{"formula": "SnGaIr2Ba", "sg": "P4/nmm, No. 129", "xc": "MACE-MPA-0 (machine-learned potential)", "elastic tensor component C44 [GPa]": 38.32, "Poisson's ratio from the Hill-averaged bulk and shear moduli": 0.360, "longitudinal wave speed cL in a polycrystal [km/s]": 3.503, "speed of sound (shear waves, polycrystal) [km/s]": 1.640, "Debye characteristic temperature from elastic data [K]": 195.3}
{"formula": "PtFe3", "case": "slab model of the (100) surface, approx. thickness 7 Å, Mo instead of the outermost Fe", "xc": "PBEsol", "calculated electronic band gap [eV]": 0.00}
{"formula": "CuAuPdSc", "sg": "I-4m2, No. 119", "xc": "r2SCAN", "density of states within about 0.4 eV of the Fermi energy [states/eV per atom]": 0.368}
{"formula": "Pb7STe6", "sg": "P-1", "case": "Al substituting for Pb (site 4 of 4), 1 in 14", "xc": "r2SCAN+SOC", "remark": "doubtful: it includes the strain energy of another functional's geometry", "substitution energy E_sub [eV]": -0.18}